First-principles data

hybrid DFT (HSE06) run on MnO4SnZn (P4122, #91) finished: computed electronic band gap = 2.63 eV
hybrid DFT (HSE06) run on MnO6TeTl2 (P-31c, #163) finished: computed electronic band gap = 1.63 eV
hybrid DFT (HSE06) run on Li2BaS2 (I4/mmm) finished: computed electronic band gap = 2.95 eV
hybrid DFT (HSE06) run on BaFeO6Os (P312, #149) finished: computed electronic band gap = 1.18 eV
r2SCAN+rVV10 run on TlPbCuBr4 (P21/m) finished: computed electronic band gap = 1.94 eV
hybrid DFT (HSE06) run on monoclinic calcium acetylide-III finished: computed electronic band gap = 3.59 eV
hybrid DFT (HSE06) run on FeO6RhTl2 (R3, #146) finished: computed electronic band gap = 0.94 eV
DFT (r2SCAN) run on ordered BaAu2In1.5Ga0.5 (P-4m2, #115) finished: computed electronic band gap = 0.00 eV
DFT (r2SCAN) run on Cr2Na3NiS6 (C2/m, #12) finished: computed electronic band gap = 0.29 eV
hybrid DFT (HSE06) run on Ba2PtSbN (P4/mmm) finished: computed electronic band gap = 0.00 eV
hybrid DFT (HSE06) run on As6Ca3UY2 (C2/m, #12) finished: computed electronic band gap = 1.33 eV
hybrid DFT (HSE06) run on CeEu4S5 (I4/mmm, #139) finished: computed electronic band gap = 0.00 eV